* MnB2 [P6/mmm], +0.8% biaxial strain in the (0001) plane: DFT (PBEsol) strain component in the direction normal to (0001) -0.584 %
* GaAlN2 [P3m1], -1% biaxial strain in the (0001) plane: DFT (PBE) strain component in the direction normal to (0001) 0.486 %
* GeSb2SeTe3 [#160], under biaxial strain of -1.5% in the (0001) plane: rVV10 strain component in the direction normal to (0001) 1.725 %
* InS [#187], under biaxial strain of +1.5% in the (0001) plane: PBE+D3(BJ) strain component in the direction normal to (0001) -1.182 %